formula  case  method  remark  result
amorphous ternary oxide containing indium and zinc in a mole ratio of 1 to 1  O atom (bonded to 2 In and 2 Zn; to 3 In and 1 Zn without the defect; 2.35 Å from the defect) at an O vacancy holding two H (charge +2; as one H on metal and a hydroxyl; the missing O was bonded to 2 In and 1 Zn; nearest metals Zn at 1.9 Å, In at 2.0 Å, In at 2.3 Å, In at 3.2 Å and In at 3.4 Å)  HSE06 on r2SCAN geometries  such values missed their lab check; a learned potential made the glass  quadrupole coupling C_Q of ¹⁷O 3.37 MHz
amorphous In-Ga-Zn-O (In:Ga:Zn = 1:1:2)  O atom (bonded to 2 In and 2 Zn; 2.80 Å from the defect) at an O vacancy (charge +2; the missing O was bonded to 1 In, 1 Ga and 2 Zn; nearest metals Zn at 2.4 Å, Zn at 2.4 Å, Ga at 2.6 Å, Zn at 3.3 Å and Ga at 3.4 Å)  r2SCAN meta-GGA  such values missed their lab check; a learned potential made the glass; includes a lasting rearrangement of the glass; the sign means little, as η is near 1  quadrupole coupling C_Q of ¹⁷O -1.30 MHz; field-gradient asymmetry η 0.90
low-density a-InGaZnO4 model with ρ = 4.75 g·cm⁻³  O atom (bonded to 3 Ga at 1.83 to 1.93 Å), defect-free, melt-quenched sample 3  LAK on r2SCAN geometries  such values missed their lab check; a learned potential made the glass  quadrupole coupling C_Q of ¹⁷O 4.52 MHz
amorphous ternary oxide containing gallium and zinc in a mole ratio of 1 to 1  O atom (bonded to 4 Zn; 3.26 Å from the defect) at an O vacancy (charge 0; the missing O was bonded to 2 Ga and 2 Zn; nearest metals Zn at 1.7 Å, Ga at 1.8 Å, Ga at 1.8 Å, Zn at 2.6 Å and Zn at 3.1 Å)  r2SCAN meta-GGA  such values missed their lab check; a learned potential made the glass  quadrupole coupling C_Q of ¹⁷O 1.59 MHz; field-gradient asymmetry η 0.53